DFT results

orthorhombic intermetallic HfTiIr (Imma); DFT-PBEsol; formation energy per atom -0.78 eV/atom
tetragonal SnZn2GeAs4 (I-4), (1+1) SL; DFT-PBEsol (remark: doubtful: a label or description may not fit the structure that was computed); formation energy per atom -0.13 eV/atom
orthorhombic Co2Fe2SrBaP4 (C222), (1+1) SL; MACE-MPA-0 (machine-learned potential); formation energy per atom -0.82 eV/atom
orthorhombic ruthenium germanide (Ru2Ge) (Pnma); r2SCAN+D3(BJ); formation energy per atom -0.11 eV/atom
cubic dichromium phosphide (Cr2P) (Fm-3m); DFT (LDA) (remark: doubtful); formation energy per atom -0.06 eV/atom
PdPt2NiSiGe (P3m1), 2 + 2 superlattice; DFT-PBEsol; formation energy per atom -0.51 eV/atom
rhombohedral Lu2SbAs (R-3m); DFT (r2SCAN); formation energy per atom -1.44 eV/atom
hexagonal scandium niobium nitride (ScNbN2) (P63/mmc); optPBE-vdW (remark: doubtful: it includes the strain energy of another functional's geometry); formation energy per atom -1.81 eV/atom
cubic intermetallic FeIr3 (Pm-3m); DFT-PBEsol (remark: not the ground state; doubtful); formation energy per atom -0.02 eV/atom
orthorhombic intermetallic Sr2Pd2Ga (Fdd2); PET-OMat-S (machine-learned potential); formation energy per atom -0.68 eV/atom
trigonal intermetallic NbMoNi6 (P-3m1), (2+2) SL; DFT (r2SCAN); formation energy per atom -0.13 eV/atom
YHf2C3 (P-3m1); hybrid DFT (HSE06) (remark: doubtful: it includes the strain energy of another functional's geometry); formation energy per atom -0.71 eV/atom
RbTlF2 (Amm2), 1 + 1 superlattice; rev-vdW-DF2; formation energy per atom -2.24 eV/atom
RuWCo2 (Pmm2), 1 + 1 superlattice; DFT (LDA) (remark: doubtful: it includes the strain energy of another functional's geometry); formation energy per atom -0.06 eV/atom
orthorhombic intermetallic V10PtRh (Pmmm), (1+1) SL; PET-OMat-S (machine-learned potential); formation energy per atom -0.25 eV/atom
orthorhombic tantalum arsenide (TaAs) (Pnma); rSCAN (remark: doubtful: it includes the strain energy of another functional's geometry); formation energy per atom -0.59 eV/atom
trigonal intermetallic MoWAl10 (P321), (2+2) SL; rSCAN; formation energy per atom -0.23 eV/atom
orthorhombic intermetallic HfTiNb4 (Amm2), (1+1) SL; r2SCAN+SOC (remark: doubtful: it includes the strain energy of another functional's geometry); formation energy per atom 0.07 eV/atom
V3Mo3Si2 (R-3), 2 + 2 superlattice; PET-OMAD-S (machine-learned potential); formation energy per atom -0.49 eV/atom
rhombohedral La2SrBaN2O2 (R3m), (1+1) SL; hybrid DFT (HSE06); formation energy per atom -2.03 eV/atom
monoclinic NbTaSe2S2 (Cm), (1+1) SL; r2SCAN+rVV10 (remark: doubtful: it includes the strain energy of another functional's geometry); formation energy per atom -1.09 eV/atom
tetragonal barium lithium copper oxide (BaLiCuO2) (P-4m2), (2+2) SL; DFT-PBEsol; formation energy per atom -1.68 eV/atom
orthorhombic In8TeSeS2 (Pmm2), (2+2) SL; PET-MAD-S 1.6 (machine-learned potential); formation energy per atom -0.35 eV/atom
tetragonal intermetallic TiCdMg2 (P4/mmm); SevenNet-0 (machine-learned potential); formation energy per atom 0.08 eV/atom